{"formula": "hydroxylated monoclinic ZrO2(-111), with 4.5 bridging OH per nm²", "case": "surface O atom (bonded to H and Zr, and to Si of the adsorbate; donating an H bond to Cl; 0.9 Å above the adsorbate-free surface's top heavy atom) beside intact adsorbed Si2Cl6, coverage 0.75 per nm²", "xc": "HSE06 ΔSCF on r2SCAN+rVV10 geometries", "remark": "its lab check passed, but had no case like this; partly dissociated, with a bond stretched by over 18%; a bond of the surface opens", "O 1s core ionization energy (relative to the vacuum level of the surface with no adsorbate, calibrated using one experimental peak) [eV]": 536.92, "O 1s binding energy shift relative to the substrate peak [eV]": 2.29}
{"formula": "IrF6 adsorbed on Al/Ir-terminated IrAl(110) precovered with 6.8 CH3 per nm²", "case": "1.02 nm² cell", "xc": "r2SCAN+rVV10//rev-vdW-DF2", "remark": "the same calculation in rev-vdW-DF2 missed its lab check on clean surfaces; an adsorbed state may be short-lived", "binding energy to the surface (negative if bound) [eV]": -4.30}
{"formula": "TiSi2(001) (Strukturbericht C54, clean surface)", "case": "Cl atom (in Cl4Ta; bonded to Ta, and to Ti of the surface; Cl-Ta 2.53 Å, Cl-surface Ti 2.90 Å) of reacted TaCl5 (split into Cl4Ta (on Si and Ti) and Cl (on Ti)), θ = 0.64 nm⁻²", "xc": "PBEsol ΔSCF on r2SCAN+rVV10 geometries", "remark": "not checked against measurements; the thin slab distorts; the surface is metastable, as it has a lower form; other products may be lower", "ΔEB(Cl 2p3/2) + Φ(adsorbate-free surface), relative to the average over 5 Cl bonded to Ta in gaseous TaCl5 [eV]": -3.24}
{"formula": "the gas-phase dissociative electron attachment e⁻ + Ni(OH)(hfac) → Ni(hfac)⁻ + OH", "case": "hfac: hexafluoroacetylacetonato", "xc": "PBE0-D3(BJ)//ωB97X-D3(BJ)", "remark": "not checked against measurements; the double hybrid and the other functionals disagree; a ground state's spin is unsure", "thermodynamic threshold (T = 0 K) [eV]": 1.85}
{"formula": "clean Ir(111)", "case": "ordered monolayer of the carboxylic acid C9H18O2 (R-COOH → RCOO* + ½ H2, R = octyl), 3.93 molecules/nm², 1 per cell", "xc": "rev-vdW-DF2", "remark": "not checked against measurements; a thicker slab probably binds a little more strongly", "reaction energy per molecule relative to the uncoated surface and gas-phase molecules (negative = favorable) [eV]": -1.36, "grafting energy per unit area from the vapour onto the ungrafted surface (negative = favourable) [eV/nm²]": -5.3}
{"formula": "Janus monolayer Ge2SSe of SnS type with Ge–S in the top sublayer and Ge–Se in the bottom sublayer", "case": "polar distortion along the in-plane diagonal, lattice fully optimized", "xc": "DFT-PBEsol", "remark": "not checked against measurements", "total-energy difference E − E(polar) [meV per 4-atom cell]": 14.96}
{"formula": "amorphous In-Ga-Zn-O (In:Ga:Zn = 4:1:1)", "case": "In atom (bonded to 5 O; 2.01 Å from the defect) at an O vacancy with one H 4.0 Å away (charge -1; as H on metal; the missing O was bonded to 4 In; the metals nearest to the vacant site are In at 1.7 Å, In at 1.9 Å, In at 2.0 Å, Zn at 3.7 Å and Ga at 3.8 Å)", "xc": "HSE06 on r2SCAN geometries", "remark": "such values missed their lab check, which had only other elements; a learned potential made the glass; metals trap two of the electrons, and in HSE06 such forms are almost never as stable as charge +1", "¹¹⁵In quadrupolar coupling constant C_Q [MHz]": 175}
{"formula": "monoclinic gallia", "case": "V_{Ga}–Be_{Ga} center, charge -1, spin 1/2, on the Ga site with 4 O at a mean 1.84 Å and the Ga site with 6 O at a mean 2.00 Å, about C1 symmetry, nucleus: Ga with 4 O at 1.80 to 1.97 Å, 2.78 Å from the atom with the most spin", "xc": "r2SCAN on HSE06 geometries", "remark": "this charge is never the stable one; the ground state is unsure", "⁶⁹Ga quadrupole coupling constant [MHz]": 46.6, "∫(ρ↑ − ρ↓) dV over the atom's Voronoi cell [electrons]": -0.002}
{"formula": "α-cristobalite SiO2(101) with 4.9 single silanols per nm²", "case": "band of the Hf-N stretch of N bonded to two C and Hf (mixed with the rock of CH3 bonded to C; the highest in wavenumber of 3 such; one mode per cell) at the reacting site after the step O-H* + Hf(NEtMe)4 → O-Hf(NEtMe)3* + HNEtMe, 1.6 nm² cell", "xc": "rev-vdW-DF2", "remark": "the product may have lower forms", "average bond length for the stretching mode [Å]": 2.029}
{"formula": "the aqueous cleavage of the Hf-N bond of Hf(OH)3-NHHf(OH)3 (a cluster model of the oxidised surface of a nitride of Hf) by OH⁻", "case": "3 further explicit waters, etchant at 1 mol/L, hydrolysis", "xc": "LC-ωPBE-D3(BJ)/SMD//B3LYP-D4", "remark": "this method missed its lab check; the metal has fewer neighbors than in many solids, so may react far more easily than its film; the metal may hold too few waters; ωB97M-V's barriers on metals are below measured ones; forms with a further bridge, which can be much lower, were left out", "Gibbs free energy of activation ΔG‡ at 25 °C for the greatest climb from the reactants or any previously reached minimum [kJ/mol]": 63.0, "log10 of the Eyring rate constant per bond (s⁻¹) at 25 °C and 1 M etchant": 1.7}
{"formula": "C diffusion in bulk Mo", "xc": "r2SCAN+rVV10", "remark": "the same calculation in r2SCAN missed its lab check", "interstitial C hop barrier [eV]": 1.34}
{"formula": "2H-phase WSe2 (P63/mmc) with 4.17% V-for-W substitution (dopant concentration 6.7×10²⁰ cm⁻³)", "case": "layered bulk, periodic dopants (q = 0), undoped r2SCAN+rVV10 cell, w/o SOC", "xc": "LAK on r2SCAN+rVV10 geometries", "remark": "not checked against measurements", "ratio of free-hole concentration to dopant concentration": 1}
{"formula": "clean RuO2(110)", "case": "ordered monolayer of the alcohol C8H18O (R-OH → RO* + H*, R = octyl, H* on a surface anion), 5.1 molecules/nm², 2 per cell", "xc": "optB88-vdW on rev-vdW-DF2 geometries", "remark": "not checked against measurements; r2SCAN+rVV10's magnetism here may be an artefact; noisy by about 0.05 eV", "work function of the surface without the monolayer [eV]": 5.75}
{"formula": "bare wurtzite ZnO(10-10)", "case": "ordered monolayer of the phosphonic acid C6H6F9O3P (R-PO(OH)2 → RPO3H* + H*, R = 1H,1H,2H,2H-perfluorohexyl, H* on a surface anion), 2.98 molecules/nm², 1 per cell", "xc": "rev-vdW-DF2", "remark": "this kind of calculation missed its lab check", "z_max(molecules) − z_max(uncoated surface), excluding H atoms [Å]": 9.3}
{"formula": "gallium mononitride", "case": "Sc_{Ga}–As_{N} center, charge +2, spin 1, about Cs symmetry, nucleus: N with 4 Ga at 1.91 to 1.97 Å, 3.23 Å from the atom with the most spin, mean of 4 alike", "xc": "DD-PBE0 on HSE06 geometries", "a_iso(¹⁴N) [MHz]": 3.24, "¹⁴N anisotropic hyperfine constant b (A∥ = a + 2b) [MHz]": 2.61, "¹⁴N nuclear quadrupole coupling constant [MHz]": -0.48, "∫(ρ↑ − ρ↓) dV over the atom's Voronoi cell [electrons]": 0.099}
{"formula": "amorphous Si28B6P4O75 (BPSG, 3 B : 2 P : 14 Si)", "case": "reaction B-O + CH3OH → B-OCH3 + H-O of one molecule with one B-O bond, at a single typical bond 1.35 Å long, where the attacked boron has 3 B–O bonds and the leaving oxygen has 1 O–B and 1 O–Si bonds 149° apart", "xc": "transition-state theory on r2SCAN+rVV10", "remark": "not checked against measurements; the glass is a bond-switching model; the attacked bond doesn't fully break; the energy may include a settling of the glass; no tunnelling or back reaction", "log10 of the reaction rate per bond in s⁻¹ at 400 °C, in equilibrium with the gas at 1 bar": -5.8, "log10 of the reaction rate per bond in s⁻¹ at 900 °C, in equilibrium with the gas at 1 bar": -1.9}
{"formula": "(001)-oriented polar orthorhombic Hf0.5Zr0.5O2 (space group Pca2_1) between short-circuited titanium-terminated TiN(111) electrodes", "case": "8 cation planes thick, ordered alloy, rock-salt TiN strained to fit the film, abrupt single-domain model, polarization counted from cubic fluorite, with Nb in place of all the outermost cations and 1/2 O added for each outermost cation at its top interface, polarized away from the top interface", "xc": "LDA on r2SCAN+rVV10 geometries", "remark": "not checked against measurements; the film became distorted at an interface; the reference film became distorted at an interface", "shift in the top-electrode electron injection barrier, referenced to the stoichiometric interface [eV]": 0.65}
{"formula": "clean Ru(0001)", "case": "band of the C-O stretch of CO bonded to W (the higher in wavenumber of 2 such; one mode per cell) at the reacting site after the step W(CO)6 → W(CO)5* + CO*, simulation cell of 1.0 nm²", "xc": "r2SCAN+rVV10", "remark": "not checked against measurements; the product may have lower forms", "integrated IR absorption intensity per cell, polarised along the surface normal [km/mol]": 700}
{"formula": "amorphous In-Ga-Zn oxide (In:Ga:Zn = 3:2:1)", "case": "O atom (bonded to 1 In, 1 Ga and 1 Zn; 2.93 Å from the defect) at interstitial H (charge +1; as a hydroxyl; nearest metals Zn at 2.4 Å, In at 2.6 Å, Zn at 2.8 Å, Ga at 3.2 Å and Ga at 3.4 Å)", "xc": "DFT-r2SCAN", "remark": "such values missed their lab check; a learned potential made the glass", "electric quadrupole coupling constant C_Q of the O-17 nucleus [MHz]": 5.12, "quadrupolar asymmetry": 0.78}
{"formula": "carbon", "sg": "Fd-3m", "case": "S_{C}–N_{C} center, charge +2, spin 1/2, about C3v symmetry, nucleus: N with 3 C at 1.49 Å and 1 S at 1.98 Å, part of the defect and with the most spin", "xc": "DD-PBE0 on HSE06 geometries", "a_iso(¹⁴N) [MHz]": 93.3, "¹⁴N anisotropic hyperfine constant b (A∥ = a + 2b) [MHz]": 28.0, "¹⁴N nuclear quadrupole coupling constant [MHz]": -2.46, "∫(ρ↑ − ρ↓) dV over the atom's Voronoi cell [electrons]": 0.442}
{"formula": "wet hydrolysis step breaking the Si–C bond of SiF3–C6H5, a low-k film cluster model with or without prior plasma exposure", "case": "3 additional explicit water molecules, pure water, associative mechanism", "xc": "ωB97M-V/SMD//B3LYP-D4", "remark": "this method missed its lab check", "ΔE_elec of the reactant complex vs. separated reactants [kJ/mol]": -27.1, "electronic energy of the first saddle point (Si–O bond formation) measured from the separated reactants [kJ/mol]": -26.9, "E_elec rel. to isolated reactants (INT, adduct) [kJ/mol]": -38.8, "relative electronic energy of TS2 (Si–C scission with 3 H transfers, separated reactants = 0) [kJ/mol]": 84.5, "electronic energy of the product complex relative to the isolated reactants [kJ/mol]": -120.2}
{"formula": "amorphous In-Ga-Zn-O (In:Ga:Zn = 3:1:1)", "case": "O atom (bonded to 4 In; 3.40 Å from the defect) at interstitial H (charge -1; as a hydroxyl; nearest metals Ga at 2.5 Å, In at 2.6 Å, In at 2.7 Å, Zn at 2.8 Å and In at 2.8 Å)", "xc": "HSE06 on r2SCAN geometries", "remark": "such values missed their lab check; a learned potential made the glass; it may ionize in a larger cell; metals trap two of the electrons, and in HSE06 such forms are almost never as stable as charge +1", "electric quadrupole coupling constant C_Q of the O-17 nucleus [MHz]": -2.48}
{"formula": "amorphous In-Ga-Zn-O (In:Ga:Zn = 1:3:6)", "case": "O atom (bonded to 1 In, 1 Ga and 1 Zn; 2.98 Å from the defect) at an O vacancy holding one H (charge +1; as H on metal; the missing O was bonded to 1 Ga and 3 Zn; nearest metals Ga at 1.7 Å, Zn at 2.0 Å, Zn at 2.1 Å, Zn at 2.6 Å and Zn at 3.4 Å)", "xc": "DFT-r2SCAN", "remark": "such values missed their lab check; a learned potential made the glass", "electric quadrupole coupling constant C_Q of the O-17 nucleus [MHz]": 4.90, "quadrupolar asymmetry": 0.33}
{"formula": "zinc-blende GaAs", "sg": "F-43m", "case": "Bi on Ga's site, in its lowest form at each charge", "xc": "DD-r2SCAN", "relaxation volume ΔV_rel of the 0 charge state [Å³]": 23.8, "biaxial strain coefficient of the formation energy, (001) plane, tensile strain positive, charge state q = 0 [meV/%]": -127, "∂E_form/∂ε for [110] uniaxial loading with free lateral relaxation, tensile strain positive, charge 0 [meV/%]": -63}
{"formula": "Si(100)-(2×1) surface with every surface dimer terminated by one Br per atom", "case": "etch step (*Si)2(*SiBr)SiBr + H(g) → (*Si)(*SiBr)SiHBr + *Si• (H• breaking the Si-Si back bond), cell area 1.18 nm²", "xc": "HSE06-D3(BJ)//r2SCAN+rVV10", "remark": "not checked against measurements", "reactant adsorption energy before reaction (negative means binding) [eV]": -0.03, "reaction energy from the separated reactants to the product [eV]": -0.74}
{"formula": "aqueous cleavage of the Ti-N bond of Ti(OH)3-NHTi(OH)3 (a cluster model of the oxidised surface of a nitride of Ti) by oxalic acid", "case": "3 additional explicit waters, etchant concentration 1 mol/L, via initial coordination of the entering group to the metal", "xc": "LC-ωPBE-D3(BJ)/SMD//B3LYP-D4", "remark": "this method missed its lab check; includes the metal's uptake of water; the metal may hold too few waters; forms with a further bridge, which can be much lower, were left out", "Gibbs energy ΔG of the post-reactive complex relative to the reactants at infinite separation (25 °C) [kJ/mol]": -158.4}
{"formula": "niobium(IV) carbide", "sg": "Fm-3m", "case": "vacancy-mediated Ge diffusion, C-site substitutional–vacancy pair, vacancy also on the C site", "xc": "RPBE on r2SCAN geometries", "remark": "not checked against measurements; the ideal crystal is unstable in this method; activation energies built on it missed their lab check", "migration energy for three-dimensional diffusion [eV]": 3.03, "E_saddle,max (solute hops) − E_min (solute–vacancy pair) [eV]": 3.03}
{"formula": "Si3N4 on polar-face GaN", "case": "N atom (bonded to 1 Si at 1.94 Å and 3 Ga at 1.98 to 2.12 Å; 1.9 Å from the defect's centre; 0.6 Å into the GaN from the interface at the N face (000-1) of GaN) at a Si dangling bond (backed by three N) (charge +1; 0.6 Å into the amorphous Si3N4 from the interface at the N face (000-1) of GaN) in a stack", "xc": "PBEsol ΔSCF on HSE06 geometries", "remark": "atoms' shifts narrowly missed their lab check; one small model of the interface", "ΔEB(N 1s) with respect to the mean EB inside the GaN without the defect [eV]": 0.84, "initial-state term of the N 1s XPS chemical shift, measured from the mean peak position within the GaN layer of the defect-free model [eV]": 0.95, "final-state shift ΔE_fin(N 1s) relative to the defect-free GaN interior mean [eV]": -0.11}
{"formula": "perovskite (CaTiO3)_8 cell with Ga occupying 1 and Ta occupying 1 of the Ti positions", "case": "stress-free P1 cell, most stable ordering found, pseudocubic frame with a ≤ b ≤ c", "xc": "DFT-PBEsol", "remark": "the same calculation in r2SCAN+rVV10 missed its lab check; the cell is polar, so this may be a frozen ferroelectric's response", "a-axis soft-mode frequency [cm^-1]": 49, "frequency of the soft mode polarized along b [cm^-1]": 49, "c-axis soft-mode frequency [cm^-1]": 112, "soft-mode fraction of the ionic dielectric constant along a": 0.39, "b-axis soft-mode contribution normalized to the b-axis ionic dielectric constant": 0.50, "ratio of the soft-mode dielectric strength to the ionic permittivity along c": 0.13}
{"formula": "aluminium nitride", "case": "O_{N}–Be_{Al} center, in the q = 0 charge state", "xc": "DFT-r2SCAN", "average Bader charge of 3 N atoms 2.3 Å from the defect center [e]": -2.41, "average Bader charge of 3 Al atoms 2.5 Å from the defect center [e]": 2.41, "average Bader charge of 2 N atoms 3.2 Å from the defect center [e]": -2.40, "average Bader charge of 2 Al atoms 3.6 Å from the defect center [e]": 2.40, "average Bader charge of 2 N atoms 3.7 Å from the defect center [e]": -2.40, "average Bader charge of 2 Al atoms 3.8 Å from the defect center [e]": 2.40}
{"formula": "clean Ni(111)", "case": "reaction H2 → H* + H* (dissociative adsorption), surface supercell of 0.83 nm²", "xc": "rev-vdW-DF2//r2SCAN+rVV10", "remark": "r2SCAN+rVV10 missed its lab check on barriers", "surface reaction barrier from the adsorbed reactant, E_act [eV]": 0.07, "ΔETS with reactants at infinite separation as reference [eV]": -0.17, "activation energy for the back reaction [eV]": 0.89, "energetic span δE, max(Ej − Ei) with state j after state i [eV]": 0.07}
{"formula": "amorphous Si3N4 with 4.3 NH2 and 4.3 NH per nm²", "case": "band of the torsion of NH2 bonded to Si (mixed with the wag of NH2 bonded to Si; one mode per cell) at the reacting site after the step N-H* + HfCl4 → N-HfCl3* + HCl, 1.2 nm² cell", "xc": "r2SCAN+rVV10", "remark": "such values missed their lab check in r2SCAN+rVV10; one small patch, and a learned potential made the glass; the product may have lower forms; less sure, as it couples to atoms that were held", "harmonic vibrational frequency [cm^-1]": 724, "harmonic vibrational frequency upon H-to-D isotopic substitution [cm^-1]": 521}